Simulation summary

HgSe2Te2Zn3 (No. 38), on the lattice of Cd3HgSe2Te2
functional: sX-LDA
energy at which optical absorption first reaches 10 per micrometre: 2.072 eV
reflectivity R(λ = 589 nm): 29.85 %
refractive index n (λ = 589 nm): 3.326
absorption index k at 589 nm: 0.500
refractive index n (λ = 193 nm): 1.909
absorption index k at 193 nm: 1.627

AlAs6GaIn4 (No. 8), +0.8% biaxial strain in the (001) plane
functional: r2SCAN
volume: 26.8 Å^3/atom

In7Ni4Rh2Sn (No. 6), on the lattice of Rh2Pt4In7Sn
functional: HSE06
calculated energy band gap: 0.00 eV

Ge3Ir7Si (No. 187)
functional: r2SCAN+D3(BJ)-ATM
enthalpy of formation: -0.06 eV/atom